First-principles data

Within PBEsol, AgBC4PN3 (space group R3m) (+2.4% uniaxial strain along [11-20], other dimensions held) is found to have a ΔE vs. the undeformed cell of 1.431 meV atom⁻¹ and a uniaxial stress σ (positive in tension) of 1.128 GPa.
Y3GaSe2 (space group C2/m) was studied in PET-OMat-S (machine-learned potential), where its polycrystalline shear modulus in the Voigt-Reuss-Hill approximation equals 31.23 GPa, its E_Hill equals 80.08 GPa, its max. Γ phonon freq. (computed cell) equals 191.7 cm^-1, its energy relative to the Immm ordering equals 20.66 meV atom⁻¹, its VRH Poisson's ratio equals 0.282 and its longitudinal wave speed cL in a polycrystal equals 4.317 km/s.
Rb3SiH7 (space group P4/mbm) was studied in HSE06@PBE, where its theoretical band gap Eg equals 3.82 eV.
Within rev-vdW-DF2, NbSn2S3Se3 (space group R3) (under 4 GPa pressure) is found to have a theoretical band gap Eg of 0.00 eV.